Calculated properties

MoWN2 (P-6m2) was studied in HSE06 (remark: doubtful: it includes the strain energy of another functional's geometry), where its ΔHf equals 0.17 eV per atom.
monoclinic Se2O (C2, monoclinic) was studied in optPBE-vdW (remark: doubtful: it relaxed to a cell whose proportions differ from the given one's by over 8%), where its ΔHf equals -0.21 eV per atom.
cubic Sc6Sn2O (Fm-3m, cubic) was studied in PBEsol, where its ΔHf equals -1.12 eV per atom.
Within optB88-vdW, monoclinic HfZrSb (C2/c, monoclinic) (remark: doubtful: it includes the strain energy of another functional's geometry) is found to have a ΔHf of -0.51 eV per atom.
tetragonal ordered CuGa0.5In1.5 (P-4m2, tetragonal) was studied in MACE-MPA-0 (machine-learned potential), where its ΔHf equals -0.01 eV per atom.
Within PBEsol, tetragonal Rh2PdSn (I4/mmm, tetragonal) is found to have a ΔHf of -0.31 eV per atom.
Within rev-vdW-DF2, monoclinic VPt2Se4Te2 (C2/m, monoclinic) (remark: doubtful: it includes the strain energy of another functional's geometry) is found to have a ΔHf of -0.34 eV per atom.
Within HSE06, orthorhombic TiAuZnSn (Pmmm, orthorhombic) is found to have a ΔHf of -0.29 eV per atom.
tetragonal NaLiSe (P4/nmm, tetragonal) was studied in r2SCAN, where its ΔHf equals -1.38 eV per atom.
monoclinic CsAgF5 (C2/m, monoclinic) was studied in PBEsol, where its ΔHf equals -1.55 eV per atom.
Within HSE06, tetragonal ordered Sr1.5Ca0.5Zn (P4/mmm, tetragonal) is found to have a ΔHf of -0.09 eV per atom.
Within LDA, ReMo2S4SeTe (Cm) (remark: doubtful: it includes the strain energy of another functional's geometry) is found to have a ΔHf of -0.68 eV per atom.
TiW2MoSi8 (Pmmm) was studied in PBEsol, where its ΔHf equals -0.52 eV per atom.
Within HSE06, rhombohedral BeMg3STe3 (R3m, rhombohedral) is found to have a ΔHf of -0.97 eV per atom.
Within PBEsol, tetragonal RhIr2Mg3 (P4/mmm, tetragonal) is found to have a ΔHf of -0.24 eV per atom.
cubic HfTa3P4 (Pm-3m, cubic) was studied in PET-OMAD-S (machine-learned potential), where its ΔHf equals -0.69 eV per atom.
trigonal Ag2Zn3 (P-3m1, trigonal) was studied in HSE06, where its ΔHf equals 0.04 eV per atom.
Within OFR2, cubic YRhPtZn (F-43m, cubic) is found to have a ΔHf of -0.71 eV per atom.
Within SevenNet-l3i5+D3(BJ) (machine-learned potential), tetragonal Cu2GaBSe4 (I-4, tetragonal) is found to have a ΔHf of -0.27 eV per atom.
TiV2MoSe6 (R3) was studied in PBEsol (remark: doubtful), where its ΔHf equals -0.72 eV per atom.
Within SevenNet-l3i5 (machine-learned potential), cubic PdAg3N (Pm-3m, cubic) is found to have a ΔHf of 0.57 eV per atom.
Within vdW-DF-C09, LaWN2 (P4/mmm) is found to have a ΔHf of -1.50 eV per atom.
Within SevenNet-l3i5 (machine-learned potential), tetragonal Hf2TaRu (P4/mmm, tetragonal) is found to have a ΔHf of -0.31 eV per atom.
monoclinic ordered AlTe0.5S0.5 (C2/m, monoclinic) was studied in PET-MAD-S 1.6+D3(BJ) (machine-learned potential), where its ΔHf equals -0.71 eV per atom.